Simulation summary

| Compound | System | Theory | Remark | Ionic polarization from formal charges [μC/cm²] |
|---|---|---|---|---|
| perovskite (SrTiO₃)_8 containing 4 substitutional Ca at Sr positions | one quasi-random cell, (110) film at +2% biaxial strain, space group P1, pseudocubic axes a ≤ b | DFT (LDA) | not checked against measurements; the perovskite cell's tilts and polarity may come from its cation order; for one orientation of the dopants; the cell is polar, so this may be a frozen ferroelectric's response; omits the quantum motion that keeps real SrTiO3 non-polar; includes local shifts around the defects | 28.3 |
| (Nb, N) co-substituted perovskite SrTiO₃ (1 Nb on Ti sites and 1 N on O sites per 8 formula units) | lowest arrangement found, stress-free, space group P1, pseudocubic axes a ≤ b ≤ c | DFT (PBEsol) | not checked against measurements; the cell is polar, so this may be a frozen ferroelectric's response; omits the quantum motion that keeps real SrTiO3 non-polar; includes local shifts around the defects | 17.6 |